First-principles data

At the DD-PBE0 on HSE06 geometries level, the Al_Hf-Sc_Hf complex in HfO₂ (No. 29) (charge -1, spin 1/2, about C1 symmetry, nucleus: O with 1 Al at 1.91 Å, 1 Hf at 2.29 Å and 1 Sc at 2.57 Å, with the most spin) (remark: this charge is never the stable one; the electron may be partly the host's own) shows an isotropic hyperfine parameter a for ¹⁷O of -45.0 MHz, an A_dip(¹⁷O) (A∥ = A_iso + 2A_dip) of -115 MHz, a CQ(¹⁷O) of -12.2 MHz and a net unpaired spin inside the atomic Voronoi polyhedron of 0.749 electrons.

At the DD-PBE0 on HSE06 geometries level, the Ba_Zr defect in monoclinic ZrO₂ (charge -1, spin 1/2, about C1 symmetry, nucleus: O with 2 Zr at 2.01 to 2.08 Å, 1 O at 2.05 Å and 1 Ba at 2.46 Å, 2.05 Å from the atom with the most spin) (remark: this charge is never the stable one) shows an isotropic hyperfine parameter a for ¹⁷O of -60.9 MHz, an A_dip(¹⁷O) (A∥ = A_iso + 2A_dip) of -73.7 MHz, a CQ(¹⁷O) of -6.65 MHz and a net unpaired spin inside the atomic Voronoi polyhedron of 0.440 electrons.

At the HSE level, the Ptᵢ defect in alpha-Al₂O₃ (No. 167) (charge -1, spin 1/2, about C1 symmetry, nucleus: O with 3 Al at 1.78 to 1.89 Å and 1 Pt at 2.24 Å, 2.24 Å from the atom with the most spin) (remark: this charge is never the stable one) shows an isotropic hyperfine parameter a for ¹⁷O of -133 MHz, an A_dip(¹⁷O) (A∥ = A_iso + 2A_dip) of -17.4 MHz, a CQ(¹⁷O) of -1.55 MHz, an asymmetry of the EFG tensor of 0.46, a net unpaired spin inside the atomic Voronoi polyhedron of 0.108 electrons and an integrated s spin density inside the atomic PAW sphere of 0.015 electrons.